{"formula": "YAuSi", "sg": "P6_3/mmc, hexagonal", "case": "silicon-site tin, 1 in every 8 substituted", "xc": "r2SCAN+SOC", "electronic DOS in a window of about ±0.4 eV centered on the Fermi energy [states/eV per atom]": 0.401}
{"formula": "Y2ZnAl", "sg": "Fm-3m, cubic", "case": "neutral aluminum vacancy, 32-atom simulation cell", "xc": "r2SCAN+SOC", "electronic DOS in a window of about ±0.4 eV centered on the Fermi energy [states/eV per atom]": 0.695}
{"formula": "HfB12", "sg": "Fm-3m, cubic", "case": "boron-site gallium, x_Ga = 8.33%", "xc": "WC", "electronic DOS in a window of about ±0.4 eV centered on the Fermi energy [states/eV per atom]": 0.124}
{"formula": "Y4Ru3Rh", "sg": "P4/mmm, tetragonal", "case": "neutral rhodium-on-ruthenium antisite defect (site 1 of 3), 32-atom simulation cell", "xc": "r2SCAN", "electronic DOS in a window of about ±0.4 eV centered on the Fermi energy [states/eV per atom]": 0.581}
{"formula": "Zr2Sn", "sg": "P4/nmm, tetragonal", "xc": "r2SCAN", "electronic DOS in a window of about ±0.4 eV centered on the Fermi energy [states/eV per atom]": 0.771}
{"formula": "Y2Ni4Ge3Si", "sg": "P-4m2", "xc": "PBEsol", "electronic DOS in a window of about ±0.4 eV centered on the Fermi energy [states/eV per atom]": 0.543}
{"formula": "Ti5NbC2N4", "sg": "P3m1, trigonal", "case": "neutral carbon vacancy (site 2 of 2), 48-atom simulation cell", "xc": "PBEsol", "electronic DOS in a window of about ±0.4 eV centered on the Fermi energy [states/eV per atom]": 0.358}
{"formula": "Ta2VCr", "sg": "P4/mmm", "xc": "AM05", "electronic DOS in a window of about ±0.4 eV centered on the Fermi energy [states/eV per atom]": 1.331}